Calculations on Hf2ZrGa3Al6 (Fmmm) (at 6 GPa) with HSE (remark: without LO-TO splitting) yield a highest zone-center phonon frequency of 363 cm-1.